Calculated properties

Q: What does rev-vdW-DF2 give for solid C3H6NSb (SMILES [CH3][Sb]([CH3])[C]#N) (molecular crystal, SG C2/c, 4 f.u./primitive cell) (remark: this method missed its lab check on differences between like compounds; melting and decomposition are ignored; this functional's sublimation energies depend on the pseudopotentials)?
A: The log10 VP (Pa, 25 °C) is 0.0, the log10 VP (Pa, 75 °C) is 2.1, the log10 VP (Pa, 125 °C) is 3.7 and the equilibrium sublimation temperature at p = 1 Torr is 349 K.

Task: estimate the PBE0-D4//rev-vdW-DF2 result for solid C4H10BCl3O (SMILES CC[O+](CC)[B-](Cl)(Cl)Cl) (molecular crystal, space group Pbcn, 8 formula units per primitive cell) (remark: the same calculation in rev-vdW-DF2 missed its lab check on differences between like compounds; melting and decomposition are ignored).
Answer: log10 VP (Pa, 25 °C) 0.8, log10 VP (Pa, 50 °C) 1.9, log10 VP (Pa, 100 °C) 3.7, log10 VP (Pa, 150 °C) 5.0 and equilibrium sublimation temperature at p = 1 Torr 328 K

Q: What does r2SCAN-D4//rev-vdW-DF2 give for Fe(C11H16N)2 as a crystalline solid (molecular crystal structure, sp. gr. P21212, primitive cell containing 2 f.u.) (remark: the same calculation in rev-vdW-DF2 missed its lab check on differences between like compounds; melting and decomposition are ignored; this method overstates metal-organics' vapor pressures, on average over tenfold)?
A: The log10 VP (Pa, 25 °C) is -3.2, the log10 VP (Pa, 150 °C) is 2.8, the log10 VP (Pa, 200 °C) is 4.2, the log10 VP (Pa, 250 °C) is 5.4 and the equilibrium sublimation temperature at p = 1 Torr is 405 K.

Task: estimate the r2SCAN+rVV10//rev-vdW-DF2 result for solid Fe(C8H13SeSi)(C5H5) (C8H13SeSi has SMILES C[Si](C)(C)[Se]c1ccc[cH-]1) (Pnma molecular crystal, 4 f.u. per primitive cell) (remark: the same calculation in rev-vdW-DF2 missed its lab check on differences between like compounds; melting and decomposition are ignored).
Answer: log10 VP (Pa, 25 °C) -1.8, log10 VP (Pa, 50 °C) -0.4, log10 VP (Pa, 100 °C) 2.0, log10 VP (Pa, 150 °C) 3.8 and equilibrium sublimation temperature at p = 1 Torr 377 K

Q: What does rev-vdW-DF2 give for solid Ga2(C7H17N2O)2(Me)4 (C7H17N2O has SMILES CN(C)CC([O-])CN(C)C) (molecular crystal, space group P-1, 1 formula unit per primitive cell, hypothetical packing copied from the In analogue, an ordered model of a disordered crystal) (remark: this method missed its lab check on differences between like compounds; melting and decomposition are ignored; this method overstates metal-organics' vapor pressures, on average over tenfold; this functional's sublimation energies depend on the pseudopotentials)?
A: The log10 VP (Pa, 25 °C) is -2.3, the log10 VP (Pa, 75 °C) is 0.5, the log10 VP (Pa, 125 °C) is 2.5, the log10 VP (Pa, 175 °C) is 4.1 and the equilibrium sublimation temperature at p = 1 Torr is 387 K.

Task: estimate the r2SCAN-D4//rev-vdW-DF2 result for solid Ru(C17H29)(CO)2H (C17H29 has SMILES CC(C)c1c[c-](C(C)C)c(C(C)C)c1C(C)C) (molecular crystal, sp. gr. C2/c, Z_prim = 4, one ordered configuration of the disordered crystal) (remark: the same calculation in rev-vdW-DF2 missed its lab check on differences between like compounds; melting and decomposition are ignored; this method overstates metal-organics' vapor pressures, on average over tenfold).
Answer: log10 VP (Pa, 25 °C) -0.1, log10 VP (Pa, 75 °C) 2.4, log10 VP (Pa, 125 °C) 4.3, log10 VP (Pa, 175 °C) 5.7 and equilibrium sublimation temperature at p = 1 Torr 342 K